Simulation summary

1. ordered TiTa0.75Nb0.25C2 in P-1, triclinic, neutral titanium on the tantalum site (site 1 of 2), vs. pure elements, 32 atoms/cell: HSE06 (remark: doubtful: it includes the strain energy of another functional's geometry) defect formation enthalpy ΔH_f -0.52 eV
2. La2ScRh4P3 in P-4m2, tetragonal, neutral missing lanthanum atom, vs. pure elements, 30 atoms/cell: r2SCAN+D3(BJ) defect formation enthalpy ΔH_f 4.10 eV
3. La2ZrO5 in Cmcm, neutral O vacancy (next to 3 La and 1 Zr), 32-atom cell, from the pure elements: r2SCAN defect formation enthalpy ΔH_f 6.78 eV
4. TaNb3W2C3 in P3m1, trigonal, neutral niobium on the tantalum site, vs. pure elements, 36 atoms/cell: r2SCAN defect formation enthalpy ΔH_f 0.16 eV
5. BaAlP2O8 in P-3m1, trigonal, neutral missing oxygen atom (4-fold site), vs. pure elements, 36 atoms/cell: r2SCAN (remark: doubtful) defect formation enthalpy ΔH_f 0.25 eV
6. Na2Ga2GeS6 in Fdd2, orthorhombic, neutral interstitial sodium, vs. pure elements, 44 atoms/cell: LDA (remark: doubtful: it includes the strain energy of another functional's geometry) defect formation enthalpy ΔH_f -0.17 eV
7. In5GaP4Sb2 in C222, orthorhombic, neutral interstitial phosphorus, vs. pure elements, 24 atoms/cell: r2SCAN (remark: doubtful) defect formation enthalpy ΔH_f 2.61 eV
8. Y2Zn6Ge3 in P31m, trigonal, neutral interstitial germanium, vs. pure elements, 33 atoms/cell: LDA (remark: doubtful: it includes the strain energy of another functional's geometry) defect formation enthalpy ΔH_f 1.93 eV
9. BaPtSn3 in I4mm, tetragonal, neutral missing platinum atom, vs. pure elements, 25 atoms/cell: optB88-vdW (remark: doubtful: it includes the strain energy of another functional's geometry) defect formation enthalpy ΔH_f 1.83 eV
10. Ga3Al3AsSb5 in Pm, monoclinic, neutral missing gallium atom (site 3 of 3), vs. pure elements, 24 atoms/cell: HSE06 (remark: doubtful: it includes the strain energy of another functional's geometry) defect formation enthalpy ΔH_f 3.02 eV
11. CoNi7 in P-6m2, hexagonal, neutral boron interstitial, 24-atom supercell, Ni-rich conditions: HSE06 (remark: doubtful: it includes the strain energy of another functional's geometry) defect formation enthalpy ΔH_f -1.18 eV
12. CrPtPdNi in F222, orthorhombic, neutral palladium on the chromium site, vs. pure elements, 32 atoms/cell: SevenNet-0 (machine-learned potential) defect formation enthalpy ΔH_f 0.42 eV
13. Ba3Ag8Ga3 in P-1, triclinic, neutral missing silver atom (next to 4 Ag, 5 Ba and 1 Ga), vs. pure elements, 28 atoms/cell: HSE06 (remark: doubtful: it includes the strain energy of another functional's geometry) defect formation enthalpy ΔH_f 0.34 eV
14. CsSc2F7 in Cmmm, neutral F interstitial, 30-atom cell, from the pure elements: LDA (remark: doubtful: it includes the strain energy of another functional's geometry) defect formation enthalpy ΔH_f 0.27 eV
15. YNb3Fe8 in P3m1, trigonal, neutral niobium on the iron site (next to 6 Fe, 4 Nb and 2 Y), vs. pure elements, 36 atoms/cell: PBEsol defect formation enthalpy ΔH_f 0.85 eV
16. In6AlAs2Sb5 in Cm, monoclinic, neutral missing indium atom (site 3 of 6), vs. pure elements, 42 atoms/cell: vdW-DF2 (remark: doubtful: it includes the strain energy of another functional's geometry) defect formation enthalpy ΔH_f 0.27 eV
17. ScZr9In2 in P4/mmm, tetragonal, neutral zirconium on the indium site, vs. pure elements, 24 atoms/cell: rSCAN (remark: doubtful: it includes the strain energy of another functional's geometry) defect formation enthalpy ΔH_f 1.74 eV
18. ordered HgS0.5Se0.5 in P3m1, trigonal, neutral sulfur on the selenium site, vs. pure elements, 36 atoms/cell: r2SCAN defect formation enthalpy ΔH_f 0.07 eV
19. In5Ga2P5As2 in Imm2, orthorhombic, neutral missing indium atom (site 3 of 5), vs. pure elements, 28 atoms/cell: HSE06 (remark: doubtful: it includes the strain energy of another functional's geometry) defect formation enthalpy ΔH_f 3.86 eV
20. Ag2P2O7 in C2/m, monoclinic, neutral missing oxygen atom (site 2 of 3), vs. pure elements, 33 atoms/cell: HSE06 (remark: doubtful: it includes the strain energy of another functional's geometry) defect formation enthalpy ΔH_f 2.16 eV
21. SrHfO3 in R-3, rhombohedral, neutral missing oxygen atom, vs. pure elements, 30 atoms/cell: vdW-DF2 (remark: doubtful: it includes the strain energy of another functional's geometry) defect formation enthalpy ΔH_f 7.04 eV
22. Si2CGe in Pmc21, orthorhombic, neutral missing silicon atom (site 2 of 4), vs. pure elements, 32 atoms/cell: r2SCAN+SOC (remark: doubtful: it includes the strain energy of another functional's geometry) defect formation enthalpy ΔH_f 1.77 eV
23. Ta5WCN5 in Pm, monoclinic, neutral missing tantalum atom (site 5 of 5), vs. pure elements, 24 atoms/cell: HSE06 (remark: doubtful: it includes the strain energy of another functional's geometry) defect formation enthalpy ΔH_f 4.45 eV
24. AlB6P5As2 in Cm, monoclinic, neutral aluminum on the phosphorus site (site 2 of 5), vs. pure elements, 42 atoms/cell: r2SCAN-L (remark: doubtful: it includes the strain energy of another functional's geometry) defect formation enthalpy ΔH_f 1.59 eV
25. Ga6As5Sb in P3m1, trigonal, neutral missing gallium atom (site 6 of 6), vs. pure elements, 36 atoms/cell: r2SCAN+D4 (remark: doubtful: it includes the strain energy of another functional's geometry) defect formation enthalpy ΔH_f 3.60 eV
26. PtPdTeSe3 in Pc, monoclinic, neutral interstitial palladium, vs. pure elements, 24 atoms/cell: r2SCAN-L (remark: doubtful: it includes the strain energy of another functional's geometry) defect formation enthalpy ΔH_f 1.06 eV
27. SrLaPt2P2 in P-3m1, trigonal, neutral missing platinum atom, vs. pure elements, 24 atoms/cell: r2SCAN defect formation enthalpy ΔH_f 1.52 eV
28. Sc4RuIr3 in I4/mmm, neutral Ru-on-Ir antisite (site 2 of 2), 32-atom cell, from the pure elements: PET-MAD-S 1.6 (machine-learned potential) defect formation enthalpy ΔH_f 0.95 eV
29. Ba2ZrMoO6 in I4/mmm, tetragonal, neutral missing oxygen atom, vs. pure elements, 30 atoms/cell: r2SCAN (remark: doubtful) defect formation enthalpy ΔH_f 5.82 eV
30. Hf3Rh2In3 in P31m, trigonal, neutral missing indium atom, vs. pure elements, 48 atoms/cell: MACE-MPA-0 (machine-learned potential) defect formation enthalpy ΔH_f 1.85 eV
31. Sr2TiOsO6 in Fm-3m, cubic, neutral missing strontium atom, vs. pure elements, 40 atoms/cell: r2SCAN+D3(BJ) (remark: doubtful) defect formation enthalpy ΔH_f 5.77 eV
32. Ba2OsInO6 in Fm-3m, neutral Ba-on-In antisite, 40-atom cell, from the pure elements: MACE-MPA-0+D3(BJ) (machine-learned potential) (remark: not the ground state) defect formation enthalpy ΔH_f -0.09 eV